Computed values

crystal & system & method & remark & result \\
\hline
the reaction NiCp(NO)(g) + 12/5 SiH2Cl2(g) → NiSi(s) + 4/5 CpH(g) + 7/5 SiCl2(g) + CO(g) + 2 HCl(g) + NH3(g) & - & ωB97M(2) with measured sublimation enthalpies and rev-vdW-DF2's formation energy of the solid & the same calculation in ωB97M-V missed its lab check & reaction enthalpy at 298 K 0.92 eV \\
SiCl$_{4}$ adsorbed on Si-terminated Mo$_{3}$Si(110) precovered with 14.8 F per nm² & 1.35 nm² surface supercell & r2SCAN+rVV10//rev-vdW-DF2 & the same calculation in rev-vdW-DF2 missed its lab check on clean surfaces; the surface itself rearranges; the layer has a lower arrangement that the search missed; may include a further rebuilding of the surface & adsorption energy (negative if bound) -0.42 eV; change in adsorption energy from the clean surface (positive if weaker) 0.05 eV \\
SiGe (F-43m) with Be on 3.12% of the Si sites (7.3×10²⁰ cm⁻³) & ordered alloy, periodic array of neutral dopants, at the undoped r2SCAN lattice, no spin-orbit coupling & HSE06 on r2SCAN geometries & not checked against measurements & Fermi level below the valence band edge 0.427 eV; Fermi level below the conduction band edge 1.383 eV \\
bare (111) slab of bixbyite-phase In$_{2}$O$_{3}$ & Si atom (bonded to N and 3 C) of intact adsorbed SiMe3(NMe2), at a coverage of 0.56/nm² & r2SCAN ΔSCF on r2SCAN+rVV10 geometries & its lab check passed, but had no case like this & core-level Si 2p3/2 binding energy (from the vacuum level of the adsorbate-free surface, calibrated to one measured line) 106.30 eV \\